Calculated properties

Task: estimate the PBEsol result for cubic PdTe (Fm-3m) (+0.5% isotropic strain within the (001) plane).
Answer: average DOS within approximately ±0.2 eV of the Fermi level 0.615 states/eV per atom, ⟨vF⟩ 9.460 10⁵ m/s, E_strain 0.801 meV atom⁻¹ and mean in-plane stress σ∥ (positive = tensile) 1.231 GPa